| compound | symmetry | functional | result |
|---|---|---|---|
| Li₄PuO₅ | I4/m | DFT-r2SCAN | density of states effective mass for electrons 9.9 m_0; conduction band effective density of states Nc at room temperature 7.8e+20 cm⁻³; CB1–CB2 separation within the CBM spin channel 0.13 eV; mh 29 m_0; DOS effective mass m*_DOS (holes) 18 m_0; effective density of states in the valence band at room temperature 1.9e+21 cm⁻³ |
| AuCrSnS₃ | Cmcm | DFT-r2SCAN | density of states effective mass for electrons 4.8 m_0; conduction band effective density of states Nc at room temperature 2.6e+20 cm⁻³; CB1–CB2 separation within the CBM spin channel 0.00 eV; mh 1.4 m_0; DOS effective mass m*_DOS (holes) 2.2 m_0; effective density of states in the valence band at room temperature 8e+19 cm⁻³ |
| Al₁₀Si₂O₁₉ | Cmc2₁ | DFT-r2SCAN | density of states effective mass for electrons 0.52 m_0; conduction band effective density of states Nc at room temperature 9.5e+18 cm⁻³; energy of the next conduction band above the lowest one 0.78 eV; mh 8.5 m_0; DOS effective mass m*_DOS (holes) 8.1 m_0; effective density of states in the valence band at room temperature 5.8e+20 cm⁻³ |
| Y2ScIn3Se6 | C2/m | r2SCAN+rVV10 | density of states effective mass for electrons 3.4 m_0; conduction band effective density of states Nc at room temperature 1.6e+20 cm⁻³; energy of the next conduction band above the lowest one 0.03 eV; mh 0.23 m_0; DOS effective mass m*_DOS (holes) 0.26 m_0; effective density of states in the valence band at room temperature 3.3e+18 cm⁻³ |
| NH4(H3PO4)(H2PO4) | P21/c | r2SCAN+rVV10 | density of states effective mass for electrons 0.52 m_0; conduction band effective density of states Nc at room temperature 9.3e+18 cm⁻³; energy of the next conduction band above the lowest one 1.46 eV; mh 44 m_0; DOS effective mass m*_DOS (holes) 23 m_0; effective density of states in the valence band at room temperature 2.8e+21 cm⁻³ |
| Cs₂Rb₃UO₆ | C2/m | DFT-r2SCAN | density of states effective mass for electrons 3.7 m_0; conduction band effective density of states Nc at room temperature 1.8e+20 cm⁻³; CB1–CB2 separation within the CBM spin channel 2.50 eV; ΔE from CBM to opposite-spin CBM 2.42 eV; mh 4.1 m_0; DOS effective mass m*_DOS (holes) 5.1 m_0 |
| C₄H₁₂Cl₄N₂Pt | Cmce | r2SCAN+rVV10 | density of states effective mass for electrons 2.6 m_0; conduction band effective density of states Nc at room temperature 1.1e+20 cm⁻³; energy of the next conduction band above the lowest one 0.73 eV; mh 11 m_0; DOS effective mass m*_DOS (holes) 14 m_0; effective density of states in the valence band at room temperature 1.3e+21 cm⁻³ |
| Mn₂NbV₃O₁₂ | P1 | r2SCAN+U | density of states effective mass for electrons 11 m_0; conduction band effective density of states Nc at room temperature 9.7e+20 cm⁻³; CB1–CB2 separation within the CBM spin channel 0.05 eV; mh 4.3 m_0; DOS effective mass m*_DOS (holes) 4.7 m_0; effective density of states in the valence band at room temperature 2.6e+20 cm⁻³ |
| TlCu₂ZrCl₈ | P1̄ | r2SCAN+rVV10 | density of states effective mass for electrons 5.7 m_0; conduction band effective density of states Nc at room temperature 3.4e+20 cm⁻³; CB1–CB2 separation within the CBM spin channel 1.78 eV; mh 6.6 m_0; DOS effective mass m*_DOS (holes) 6.5 m_0; effective density of states in the valence band at room temperature 4.2e+20 cm⁻³ |
| Cs₁₀Te₄Se | I4/m | r2SCAN+rVV10 | density of states effective mass for electrons 0.33 m_0; conduction band effective density of states Nc at room temperature 4.8e+18 cm⁻³; energy of the next conduction band above the lowest one 0.58 eV; mh 3.4 m_0; DOS effective mass m*_DOS (holes) 11 m_0; effective density of states in the valence band at room temperature 9e+20 cm⁻³ |
| K3Ca2TaO6 | C2/m | DFT-r2SCAN | density of states effective mass for electrons 1.1 m_0; conduction band effective density of states Nc at room temperature 3e+19 cm⁻³; energy of the next conduction band above the lowest one 0.55 eV; mh 4.7 m_0; DOS effective mass m*_DOS (holes) 13 m_0; effective density of states in the valence band at room temperature 1.2e+21 cm⁻³ |
| MgIn₄S₇ | P3̄m1 | r2SCAN+rVV10 | density of states effective mass for electrons 1.2 m_0; conduction band effective density of states Nc at room temperature 3.4e+19 cm⁻³; energy of the next conduction band above the lowest one 0.44 eV; mh 0.91 m_0; DOS effective mass m*_DOS (holes) 4.5 m_0; effective density of states in the valence band at room temperature 2.4e+20 cm⁻³ |
| Na₂LiMoCl₆ | R3 | r2SCAN+U | density of states effective mass for electrons 6.2 m_0; conduction band effective density of states Nc at room temperature 3.8e+20 cm⁻³; CB1–CB2 separation within the CBM spin channel 0.03 eV; ΔE from CBM to opposite-spin CBM 0.54 eV; mh 2.6 m_0; DOS effective mass m*_DOS (holes) 3.4 m_0 |
| Ba2CaCuV2F14 | C2/c | r2SCAN+U | density of states effective mass for electrons 20 m_0; conduction band effective density of states Nc at room temperature 2.3e+21 cm⁻³; CB1–CB2 separation within the CBM spin channel 0.00 eV; ΔE from CBM to opposite-spin CBM 2.00 eV; DOS effective mass m*_DOS (holes) 19 m_0; effective density of states in the valence band at room temperature 2.1e+21 cm⁻³ |
| TlIrP2S7 | C2 | DFT-r2SCAN | density of states effective mass for electrons 2.2 m_0; conduction band effective density of states Nc at room temperature 8.2e+19 cm⁻³; energy of the next conduction band above the lowest one 0.10 eV; mh 3.4 m_0; DOS effective mass m*_DOS (holes) 6.8 m_0; effective density of states in the valence band at room temperature 4.4e+20 cm⁻³ |
| KLu₅Se₈ | C2/m | r2SCAN+rVV10 | density of states effective mass for electrons 0.68 m_0; conduction band effective density of states Nc at room temperature 1.4e+19 cm⁻³; energy of the next conduction band above the lowest one 0.49 eV; mh 0.71 m_0; DOS effective mass m*_DOS (holes) 0.92 m_0; effective density of states in the valence band at room temperature 2.2e+19 cm⁻³ |